Calculated properties

| Crystal | Space group | Theory | Volume [Å³/atom] |
|---|---|---|---|
| monoclinic ordered InSe0.5S0.5 | Cm, no. 8 | MACE-MPA-0+D3(BJ) (machine-learned potential) | 24.9 |
| orthorhombic TaRuIrAl | Pmmm, no. 47 | r2SCAN | 14.8 |